DFT results

compound, space group, case, method, remark, γ_surf [J/m²]
rutile-type iridium(IV) oxide(100) surface, -, film 4.5 angstroms in thickness, PBEsol, -, 2.10
Mg3Zn2O5, C2/m, "(100) surface, 17.3 Å film", LDA, doubtful: it includes the strain energy of another functional's geometry, 3.22
PbTe (lead monotelluride), Fm-3m, "(110) surface, film 9.0 angstroms in thickness", r2SCAN+rVV10, -, 0.41
Al4 Cu1 Ir1(100) surface, I422, film 12.2 angstroms in thickness, MACE-MPA-0 (machine-learned potential), -, 1.55
Mg3 S1 Te2(11-20) surface, P-3m1, film 8.0 angstroms in thickness, PET-OMat-S (machine-learned potential), -, 0.37
hexagonal cadmium monosulfide(11-20) surface, -, film 8.3 angstroms in thickness, r2SCAN, -, 0.42
VSnO4, Cmmm, "(100) surface, 13.0 Å film", vdW-DF-C09, doubtful: it includes the strain energy of another functional's geometry, 1.22
In1 Lu2 Pd2(100) surface, P4/mbm, film 7.6 angstroms in thickness, PET-OMat-S (machine-learned potential), -, 1.17
Ni1 Ru1 Si2(001) surface, P21, film 13.7 angstroms in thickness, MACE-MPA-0+D3(BJ) (machine-learned potential), -, 2.41
ordered SnSe0.5Te0.5(11-20) surface, R-3m, film 10.8 angstroms in thickness, PBEsol, -, 0.44
ordered Ga0.5Al0.5P(11-20) surface, P3m1, film 7.8 angstroms in thickness, LAK, doubtful: it includes the strain energy of another functional's geometry, 0.90
MgSiO3 (magnesium metasilicate), C2/m, "(100) surface, film 12.3 angstroms in thickness", rigid-ion Morse (force field), -, 0.89
antifluorite Mg2Sn, Fm-3m, "(111) surface, 15.6 Å film", PBE, doubtful: it includes the strain energy of another functional's geometry, 0.44
ordered Mg0.5Zn0.5Se(11-20) surface, P3m1, film 8.3 angstroms in thickness, PBE+D3, doubtful: it includes the strain energy of another functional's geometry, 0.50
Ge1 O6 Te2(010) surface, P21/c, film 6.9 angstroms in thickness, PBE+D3, doubtful: it includes the strain energy of another functional's geometry, 0.70
MnP-type platinum monosilicide(010) surface, -, film 3.6 angstroms in thickness, PBEsol, -, 1.38